Computed values

ZrCp(NMe2)3 adsorbed on amorphous HfO2 with 6.7 F per nm² (molecular adsorption, coverage 0.84 nm⁻²) was studied in RPBE-D3//r²SCAN+rVV10 (remark: not checked against measurements; one small patch, and a learned potential made the glass; the surface is metastable, as it has a lower form), where its adsorbate binding energy Eb (more negative = stronger binding) equals -1.88 eV.
Within optB88-vdW//rev-vdW-DF2, SiI3CH3(ads) on Ti5Si3(0001) with Si/Ti termination (remark: the same calculation in rev-vdW-DF2 missed its lab check; the program warned about an electronic state; some starts fell apart, so it may be short-lived) is found to have an adsorption energy ΔE_ads (exothermic negative) of -1.84 eV and a formation energy (gas-phase reference states: CH4, SiH4, HI, H2) of -3.85 eV.
EtOH adsorbed on AlN(10-10), with one OH on each top Al and one H on each top N (molecular adsorption, coverage 1.08 nm⁻²) was studied in ωB97M-V//r²SCAN+rVV10 (remark: not checked against measurements; the surface is metastable, as it has a lower form), where its adsorbate binding energy Eb (more negative = stronger binding) equals -0.69 eV.
H2 adsorbed on an aluminum-terminated Al3Ta(110) slab precovered with 8.6 chlorine atoms per nm² (cell cross-section 1.4 nm^2) was studied in rev-vdW-DF2 (remark: this method missed its lab check on clean surfaces; the surface itself rearranges; the layer has a lower arrangement that the search missed; may include a further rebuilding of the surface), where its adsorption energy ΔE_ads (exothermic negative) equals -0.07 eV and its ΔΔE_ads vs. clean surface (positive = weaker binding) equals -0.01 eV.
Within rev-vdW-DF2, C2H4 on bare TiN(111) (Ti termination) (molecular adsorption, coverage 1.08 nm⁻²) (remark: the same calculation in r2SCAN+rVV10 missed its lab check; may include a change of the slab's magnetic state; at best metastable, as a reacted form is lower in r2SCAN+rVV10) is found to have an adsorbate binding energy Eb (more negative = stronger binding) of -2.65 eV.
SiH2Cl2 on fluorine-treated anatase TiO2(001), terminal F density 4.7 nm⁻² (molecular adsorption, coverage 0.78 nm⁻²) was studied in ωB97M-V//r²SCAN+rVV10 (remark: not checked against measurements; partly dissociated, with a bond stretched by over 18%; the real surface's reconstruction is left out; at best metastable, as a reacted form is lower in r2SCAN+rVV10), where its adsorbate binding energy Eb (more negative = stronger binding) equals -0.84 eV.
Within rev-vdW-DF2//r²SCAN+rVV10, aniline adsorbed on fluorinated MgO(111), with 13.1 bridging F per nm² (coverage 1.09 per nm², intact) (remark: not checked against measurements) is found to have an adsorbate binding energy Eb (more negative = stronger binding) of -0.40 eV.
CO adsorbed on a silicon-terminated Mo3Si(110) slab precovered with 17.0 oxygen atoms per nm² (cell cross-section 1.35 nm^2) was studied in r²SCAN+rVV10//rev-vdW-DF2 (remark: the same calculation in rev-vdW-DF2 missed its lab check on clean surfaces; the surface itself rearranges; the layer rearranges into a lower form than its reference; the search may have missed a lower arrangement of the layer; may include a further rebuilding of the surface), where its adsorption energy ΔE_ads (exothermic negative) equals -0.86 eV and its ΔΔE_ads vs. clean surface (positive = weaker binding) equals 0.86 eV.
Within rev-vdW-DF2, Al(CH3)3 adsorbed on an aluminum-terminated RuAl(100) slab precovered with 13.0 fluorine atoms per nm² (cell cross-section 1.07 nm^2) (remark: this method missed its lab check on clean surfaces; the surface itself rearranges; the layer rearranges into a higher form than its reference, and a lower one may exist) is found to have an adsorption energy ΔE_ads (exothermic negative) of -1.16 eV.
Within optB88-vdW//rev-vdW-DF2, Al(CH2CHCH2)Cl2(ads) on NiAl(100) with Al termination (remark: the same calculation in rev-vdW-DF2 missed its lab check) is found to have an adsorption energy ΔE_ads (exothermic negative) of -3.32 eV and a formation energy w.r.t. Al(s) + CH4(g) + HCl(g) + H2(g) of -2.36 eV.
Within RPBE//rev-vdW-DF2, Si2Cl6 adsorbed on Ni/Si-terminated NiSi(111) precovered with 1.9 (EtCp) per nm² (1.54 nm² cell) (remark: the same calculation in rev-vdW-DF2 missed its lab check on clean surfaces) is found to have an adsorption energy ΔE_ads (exothermic negative) of 0.36 eV.
Si2H6 adsorbed on a silicon-terminated NbSi2(10-12) slab precovered with 16.9 niobium atoms per nm² (cell cross-section 1.53 nm^2) was studied in rev-vdW-DF2 (remark: this method missed its lab check on clean surfaces; the surface itself rearranges; the layer rearranges into a lower form than its reference; an adsorbed state may be short-lived; it may split as it lands; the layer has a lower arrangement that the search missed; the layer is metastable), where its adsorption energy ΔE_ads (exothermic negative) equals -2.80 eV.
Rh(acac)(CO)2 on Rh(211) pre-covered with 11.2 H atoms per nm² (1.78 nm² cell, acac: acetylacetonate) was studied in optB88-vdW//rev-vdW-DF2 (remark: the same calculation in rev-vdW-DF2 missed its lab check on clean surfaces), where its adsorption energy ΔE_ads (exothermic negative) equals -2.86 eV.
BF3 on hydroxylated β-Ga2O3(010) with 5.8 nm⁻² terminal and 5.8 nm⁻² bridging OH (molecular adsorption, coverage 0.73 nm⁻²) was studied in RPBE-D3//r²SCAN+rVV10 (remark: not checked against measurements; a bond of the surface opens), where its adsorbate binding energy Eb (more negative = stronger binding) equals -1.00 eV.
Within ωB97M-V//r²SCAN+rVV10, Ti(NMe2)4 adsorbed on bare Cu2O(111) (coverage 0.81 per nm², intact) (remark: not checked against measurements; partly dissociated, with a bond stretched by over 18%) is found to have an adsorbate binding energy Eb (more negative = stronger binding) of -3.60 eV.
CoCl2 on Al/Co-terminated CoAl(110) in the presence of preadsorbed hydrogen (6.6 × 10¹⁴ atoms/cm²) (cell cross-section 0.91 nm^2) was studied in rev-vdW-DF2 (remark: this method missed its lab check on clean surfaces), where its adsorption energy ΔE_ads (exothermic negative) equals -2.74 eV.
Within r²SCAN+rVV10//rev-vdW-DF2, MoI4 on Si-terminated tetragonal MoSi2(112) in the presence of preadsorbed chlorine (8.1 × 10¹⁴ atoms/cm²) (cell cross-section 1.24 nm^2) (remark: the same calculation in rev-vdW-DF2 missed its lab check on clean surfaces; the surface itself rearranges; it may split as it lands; the layer has a lower arrangement that the search missed; may include a further rebuilding of the surface) is found to have an adsorption energy ΔE_ads (exothermic negative) of -0.58 eV.
(CH3)3CNH2 adsorbed on the Mo(110) surface with 2.3 preadsorbed acetylacetonate ligands per nm² (1.75 nm² cell, acac: acetylacetonate) was studied in r²SCAN+rVV10//rev-vdW-DF2 (remark: the same calculation in rev-vdW-DF2 missed its lab check on clean surfaces; the layer has a lower arrangement that the search missed), where its adsorption energy ΔE_ads (exothermic negative) equals -1.06 eV.
Within RPBE//rev-vdW-DF2, HCHO adsorbed on Ru(0001) in the presence of 1.3 preadsorbed ethylbenzene molecules per nm² (1.59 nm² cell, PhEt: ethylbenzene) (remark: the same calculation in rev-vdW-DF2 missed its lab check on clean surfaces) is found to have an adsorption energy ΔE_ads (exothermic negative) of -0.51 eV.
AsH3/Si(110):H, with each top-layer Si bonded to a single H (molecular adsorption, coverage 0.80 nm⁻²) was studied in r²SCAN+rVV10 (remark: not checked against measurements), where its adsorbate binding energy Eb (more negative = stronger binding) equals -0.14 eV.
Within rev-vdW-DF2, Al(N(CH3)2)(C2H5)2 on Al-terminated D0_23 ZrAl3(110) (remark: this method missed its lab check; some starts fell apart, so it may be short-lived) is found to have an adsorption energy ΔE_ads (exothermic negative) of -2.13 eV and a formation energy w.r.t. Al(s) + CH4(g) + NH3(g) + H2(g) of 2.34 eV.
Within rev-vdW-DF2//r²SCAN+rVV10, WF6 on the GaN(0001) surface with three F atoms per four top-layer Ga (molecular adsorption, coverage 0.95 nm⁻²) (remark: not checked against measurements; the slab has an unscreened polarization field; a bond of the surface opens) is found to have an adsorbate binding energy Eb (more negative = stronger binding) of -0.69 eV.
Within r²SCAN+rVV10//rev-vdW-DF2, SiCl4 on Si-terminated CoSi2(111) with 6.3 preadsorbed CH2CHCH2 per nm² (cell cross-section 1.12 nm^2) (remark: the same calculation in rev-vdW-DF2 missed its lab check on clean surfaces; the surface itself rearranges; the search may have missed a lower arrangement of the layer) is found to have an adsorption energy ΔE_ads (exothermic negative) of -0.45 eV and a ΔΔE_ads vs. clean surface (positive = weaker binding) of -0.03 eV.
Within RPBE//rev-vdW-DF2, Si2H6 adsorbed on (100)-oriented, Co/Si-terminated CoSi after prior adsorption of 3.4 CH2CHCH2 per nm² (cell cross-section 1.17 nm^2) (remark: the same calculation in rev-vdW-DF2 missed its lab check on clean surfaces; the layer rearranges into a higher form than its reference, and a lower one may exist; an adsorbed state may be short-lived; it may split as it lands) is found to have an adsorption energy ΔE_ads (exothermic negative) of 0.07 eV and a ΔΔE_ads vs. clean surface (positive = weaker binding) of 1.40 eV.
NO adsorbed on β-Si3N4(0001) with 6.0 OH and 6.0 NH per nm² (coverage 0.67 per nm², intact) was studied in ωB97M-V//r²SCAN+rVV10 (remark: not checked against measurements; the surface is metastable, as it has a lower form), where its adsorbate binding energy Eb (more negative = stronger binding) equals -0.20 eV.
O3 adsorbed on Ir(111) precovered with 2.9 CH2CHCH2 per nm² (1.03 nm² cell) was studied in RPBE//rev-vdW-DF2 (remark: the same calculation in rev-vdW-DF2 missed its lab check on clean surfaces; an adsorbed state may be short-lived; it may split as it lands), where its adsorption energy ΔE_ads (exothermic negative) equals -1.56 eV.
Within optB88-vdW//rev-vdW-DF2, TiCl4 adsorbed on Al-terminated Al3Ti(110) precovered with 3.6 CH3CH(CH2)CH3 per nm² (1.4 nm² cell) (remark: the same calculation in rev-vdW-DF2 missed its lab check on clean surfaces) is found to have an adsorption energy ΔE_ads (exothermic negative) of -0.82 eV.
SiHCl3 adsorbed on amorphous Al2O3 with 7.2 F per nm² (coverage 0.90 per nm², intact) was studied in HSE06-D3//r²SCAN+rVV10 (remark: not checked against measurements; one small patch, and a learned potential made the glass; the surface is metastable, as it has a lower form; at best metastable, as a reacted form is lower in r2SCAN+rVV10), where its adsorbate binding energy Eb (more negative = stronger binding) equals -0.79 eV.
Within RPBE//rev-vdW-DF2, atomic Cl adsorbed on Si-terminated C54-TiSi2(111) precovered with 5.9 I per nm² (cell cross-section 1.36 nm^2) (remark: the same calculation in rev-vdW-DF2 missed its lab check on clean surfaces; the surface itself rearranges; the layer has a lower arrangement that the search missed) is found to have an adsorption energy ΔE_ads (exothermic negative) of -2.40 eV and a ΔΔE_ads vs. clean surface (positive = weaker binding) of 0.47 eV.
Within ωB97M-V//r²SCAN+rVV10, aniline adsorbed on bare monoclinic ZrO2(001) (molecular adsorption, coverage 0.93 nm⁻²) (remark: the surface is metastable, as it has a lower form) is found to have an adsorbate binding energy Eb (more negative = stronger binding) of -1.64 eV.
Al(CH3CH(CH2)CH3)3 adsorbed on Al/Sc-terminated Al3Sc(111) precovered with 6.9 Cl per nm² (cell cross-section 2.03 nm^2) was studied in r²SCAN+rVV10//rev-vdW-DF2 (remark: the same calculation in rev-vdW-DF2 missed its lab check on clean surfaces), where its adsorption energy ΔE_ads (exothermic negative) equals -0.88 eV.
Within r²SCAN+rVV10, Ta(NtBu)(NEt2)3 adsorbed on bare Pt(111) (molecular adsorption, coverage 0.60 nm⁻²) (remark: this method missed its lab check) is found to have an adsorbate binding energy Eb (more negative = stronger binding) of -3.64 eV.